Simulation summary

As measured, ZrAl (Cmcm) has a density of 5.022 g/cm³ (X-ray density).
Task: estimate the r2SCAN result for ZrAl in P-3m1.
Answer: volumetric mass density 4.819 g/cm^3, average nearest-neighbor distance ⟨d_NN⟩ 2.876 Å, a 3.174 Å, unit-cell edge length c 9.340 Å and average nearest-neighbor distance at the 12-coordinate Al site 3.025 Å

Task: estimate the EV93 result for Al3In2PAs4 in I-4m2 (under an applied pressure of 8 GPa).
Answer: direction-averaged optical dielectric constant 8.966 and isotropically averaged refractive index n(λ → ∞) 2.994